DFT results

r²SCAN+rVV10 gives Hg2BrCl (I4mm) an absolute value of the nuclear quadrupole coupling constant of chlorine of 25.1 MHz and a position of the highest-frequency peak in the chlorine NQR spectrum of 12.5 MHz. r²SCAN predicts that Ir4Mn (I4/m) (remark: metallic, and in good metals electrons carry most of the heat) has a carrier thermal conductivity LσT at 300 K calculated with PBEsol of 37 W m-1 K-1, a B/G of 1.65, a v_l of 5.25 km s⁻¹, a transverse speed of sound of 3.04 km s⁻¹, a mean acoustic wave velocity of 3.38 km s⁻¹, a Debye temperature of 417 K and a minimum lattice contribution to the thermal conductivity of 1.1 W m-1 K-1. r²SCAN predicts that YbNi4P2 (P42/mnm) has a modulus of elasticity in shear of 83.1 GPa, a Young's modulus E of 215 GPa, a ν of 0.30, a calculated density of 8.89 g/cm^3, a bulk modulus of elasticity of 175 GPa and a universal anisotropy index (5G_V/G_R + K_V/K_R − 6) of 0.33. r²SCAN+U predicts that NiNb3P6O24 (P1) has a CBM effective mass of 2.40 m_0. r²SCAN predicts that Al12IrSc4 (Im-3m) has a N(E_F) including spin-orbit coupling of 0.31 per eV per atom and an atomisation energy per atom including spin-orbit effects of 4.40 eV per atom. r²SCAN+rVV10 predicts that Ba6Bi3P (P21/c) has an electron effective mass along a direction 6° from [10−1] of 0.19 m_0, an effective mass of electrons along the crystallographic b axis of 0.21 m_0 and a m_n* at 25° to the bc-plane normal of 0.23 m_0. r²SCAN predicts that PbAgF6 (P-1) has a hole effective mass m_h* at 20° to the [1−1−1] axis of 2.0 m_0, a hole effective mass at 14° from the b axis of 4.5 m_0 and a hole effective mass m_h* at 9° to the [101] axis of 5.6 m_0. r²SCAN+rVV10 gives C25H35NO4 (P1) a C11 of 15.7 GPa, a C12 of 6.9 GPa, a C13 of 10.4 GPa, a C22 of 18.1 GPa, a C23 of 3.3 GPa and a C33 of 16.5 GPa.